crystal & system & functional & remark & result \\
\hline
reaction N2H4* → 2 NH2* on Ru(10-15) precovered with 0.6 cymene per nm² & 1.69 nm² cell, cymene: p-cymene & optB88-vdW//rev-vdW-DF2 & the same calculation in rev-vdW-DF2 missed its lab check on clean surfaces' barriers; the search may have missed a lower arrangement of the layer & activation barrier from the adsorbed reactant 0.41 eV; reverse activation barrier from the separately adsorbed products 2.91 eV \\
Al(CH₃CH(CH₂)CH₃)2Cl* → Al(CH₃CH(CH₂)CH₃)2* + Cl* on the Al-terminated NiAl(100) surface & - & optB88-vdW//rev-vdW-DF2 & the same calculation in rev-vdW-DF2 missed its lab check & activation barrier from the adsorbed reactant 0.21 eV; energy of the transition state relative to the gas-phase reactant -2.19 eV \\
reaction RhCp(CO)2* → Rh(CO)2* + (Cp)* on Rh(111) precovered with 5.7 CO per nm² & 1.57 nm² cell & rev-vdW-DF2 & this method missed its lab check on clean surfaces' barriers; DFT didn't follow the whole path & activation barrier from the adsorbed reactant 0.70 eV; energy of the transition state relative to the gas-phase reactant -2.69 eV \\
reaction MoH2Cp2* → MoH2(cyclo[CCHCHCHCH])(Cp)* + H* on Mo(110) precovered with 10.3 CO per nm² & 1.75 nm² cell & r²SCAN+rVV10//rev-vdW-DF2 & the same calculation in rev-vdW-DF2 missed its lab check on clean surfaces' barriers; an adsorbate's ring lies on the surface, and has nearly left its metal; an adsorbed state may be short-lived; the barrier may be far too high, as the path may not begin at the reactant's lowest pose & activation barrier from the adsorbed reactant 1.26 eV \\
dissociation of adsorbed CH₃CH(CH₃)OH into adsorbed CH₃CH(CH₂)OH and H on Ir(111) at an EtCp precoverage of 1.9 nm⁻² & 1.61 nm² cell & optB88-vdW//rev-vdW-DF2 & the same calculation in rev-vdW-DF2 missed its lab check on clean surfaces' barriers & activation barrier from the adsorbed reactant 0.95 eV \\
reaction Hf(CH3O)(MeCp)2(CH3)(NH3)* → Hf(CH3O)(MeCp)2(CH3)(NH2)* + H* on Hf/N-terminated HfN(100) & - & optB88-vdW//rev-vdW-DF2 & the same calculation in rev-vdW-DF2 missed its lab check; the barrier may be too low, as DFT didn't follow the whole path; the barrier may be far too high, as the path may not begin at the reactant's lowest pose & activation barrier from the adsorbed reactant 2.03 eV \\
Ti(CH₃)Cl₃* → Ti(CH₂)Cl₃* + H* over Al-terminated Al₃Ti(110) in the presence of 5.7 C₂H₅ per nm² & 1.4 nm² cell & rev-vdW-DF2 & this method missed its lab check on clean surfaces' barriers; an adsorbed state may be short-lived; the layer rearranges into a higher form than its reference, and a lower one may exist; a lower path may have been missed & activation barrier from the adsorbed reactant 2.06 eV \\
CH₃CCHCCH₂* → CH₂CCH* + CH₃C* on the Al/Cu-terminated θ-CuAl₂(101) surface & - & RPBE//rev-vdW-DF2 & the surface itself rearranges; a much lower path may exist & activation barrier from the adsorbed reactant 1.98 eV \\
surface reaction Ru(CH₃C(CH₂)CH₃)Cl₃(ads) → RuCl₃(ads) + CH₃C(CH₂)CH₃(ads) on RuAl(110) with mixed Al/Ru termination & - & RPBE//rev-vdW-DF2 & the barrier may be far too high, as the path may not begin at the reactant's lowest pose & activation barrier from the adsorbed reactant 0.31 eV \\
CH₃N(CH₂)CH₂CH₂N* → CH₂N(CH₂)CH₂CH₂N* + H* on the Al-terminated Ni₂Al₃(101̄1) surface & - & rev-vdW-DF2 & this method missed its lab check & activation barrier from the adsorbed reactant 1.66 eV \\
reaction Ni(CH2CHCH2)(Cp)* → Ni(CH2CHCH)(Cp)* + H* on Ni-terminated δ-Ni2Si(100) (axes b < a < c) precovered with 4.8 I per nm² & 1.05 nm² cell & optB88-vdW//rev-vdW-DF2 & the same calculation in rev-vdW-DF2 missed its lab check on clean surfaces' barriers; the barrier may be too high, as the path starts above the reactants' lowest state; the layer rearranges into a higher form than its reference, and a lower one may exist & activation barrier from the adsorbed reactant 1.47 eV; energy of the transition state relative to the gas-phase reactant 0.41 eV \\
decomposition of CH₂CH* to CH₂* + CH* on D0₂₃-structured (I4/mmm) ZrAl₃(110) with Al termination & - & optB88-vdW//rev-vdW-DF2 & the same calculation in rev-vdW-DF2 missed its lab check & activation barrier from the adsorbed reactant 1.20 eV \\
reaction Ni(CH2CHCH2)(Cp)* → Ni(CH2CHCH)(Cp)* + H* on Ni/Si-terminated NiSi(111) precovered with 1.9 (Cp) per nm² & 1.54 nm² cell & rev-vdW-DF2 & this method missed its lab check on clean surfaces' barriers & activation barrier from the adsorbed reactant 0.84 eV; energy of the transition state relative to the gas-phase reactant -1.13 eV \\
fluorine loss from adsorbed SiFI₂ (SiFI₂* → SiI₂* + F*) on the Mo/Si-terminated (110) slab of tetragonal MoSi₂ & - & optB88-vdW//rev-vdW-DF2 & the same calculation in rev-vdW-DF2 missed its lab check & activation barrier from the adsorbed reactant 1.40 eV \\
reaction SiH3N(CH3)2* → N(CH3)2* + SiH3* on Si-terminated CoSi2(111) precovered with 3.4 (EtCp) per nm² & 1.49 nm² cell & RPBE//rev-vdW-DF2 & the layer has a lower arrangement that the search missed; the reactant is unbound in this method, so this means little & activation barrier from the adsorbed reactant 2.71 eV \\
reaction cyclo[CH(SiH₃)CHCHCHCH]* → (Cp)* + SiH₃* on Si-terminated ZrSi₂(021) (axes c < a < b) & - & r²SCAN+rVV10//rev-vdW-DF2 & the same calculation in rev-vdW-DF2 missed its lab check & activation barrier from the adsorbed reactant 1.03 eV; energy of the transition state relative to the gas-phase reactant -0.51 eV \\